Calculated properties

Q: What does r2SCAN shifted to the HSE06 gap give for AgSbOS (P2_1)?
A: The refractive index n (λ → ∞) is 2.51, the ε_∞ is 6.31, the refractive index at a wavelength of 589 nm is 2.79, the long-wavelength refractive-index anisotropy is 0.129, the 589 nm birefringence is 0.267 and the lowest photon energy with direct absorption coefficient α_dir ≥ 1 μm⁻¹ is 2.01 eV.

Task: estimate the r²SCAN result for Sn4Al3MgBa2 (P-4m2).
Answer: absorptive part ε_2 of the interband dielectric function averaged from 800 to 2500 nm 17

Q: What does HSE06 give for Na5Nd4Si4O16F (I-4) (remark: 4f levels left out)?
A: The theoretical smallest direct gap is 6.36 eV.

Task: estimate the r2SCAN+U shifted to the HSE06 gap result for Pt3MnO6 (Cmmm).
Answer: theoretical energy difference ΔE (absorption onset minus band gap) 0.19 eV, lowest photon energy with direct absorption coefficient α_dir ≥ 10 μm⁻¹ 1.70 eV and ideal PCE at 0.5 μm absorber thickness (direct transitions only) 28.0 %

Q: What does r2SCAN+U+rVV10 shifted to the HSE06 gap give for SnMn3Cl8 (R-3m)?
A: The refractive index n (λ → ∞) is 1.92, the ε_∞ is 3.67, the refractive index at a wavelength of 589 nm is 1.97, the long-wavelength refractive-index anisotropy is 0.083, the 589 nm birefringence is 0.091 and the Abbe number V_d is 25.

Q: What does r²SCAN give for Sr2Pt5Ga4 (Fmmm)?
A: The D(E_F) with spin-orbit interaction is 0.32 per eV per atom.

Task: estimate the r2SCAN+rVV10 result for Zn2CaSb2 (P-3m1).
Answer: magnitude of the Zn quadrupole coupling constant 2.89 MHz, highest nuclear quadrupole resonance frequency of zinc 0.866 MHz, V_zz at the Sb nucleus -2.79 ×10²¹ V/m², η_Q(Sb) 0.00, magnitude of the Sb quadrupole coupling constant 36.6 MHz and highest nuclear quadrupole resonance frequency of antimony 11.0 MHz

Q: What does r²SCAN give for Sn3Pd2Sr3 (Cmcm)?
A: The mean Bader basin volume V_Bader of Sr is 20.7 Å³, the mean Bader basin volume V_Bader of Pd is 27.8 Å³ and the mean Bader basin volume V_Bader of Sn is 34.2 Å³.

Task: estimate the HSE06 result for Cr2GaKO8 (C2/m).
Answer: theoretical band-gap energy 3.74 eV

Task: estimate the HSE06 result for Ag2TmErS4 (P2/m) (remark: 4f levels left out).
Answer: theoretical smallest direct gap 3.11 eV

Task: estimate the r²SCAN result for Pd3Ca4Si (Pmm2).
Answer: volume-specific absorption cross-section σ_abs/V of a small sphere in H₂O (400–700 nm) 27 μm²/μm³ and volume-specific absorption cross-section σ_abs/V of a small sphere in H₂O (700–1350 nm) 7.4 μm²/μm³

Task: estimate the r²SCAN result for Nb4Ta4Ti3 (C2/m).
Answer: interband part of Im ε(ω) at a photon energy of 3 eV 17 and interband part of Im ε(ω) at a photon energy of 5 eV 16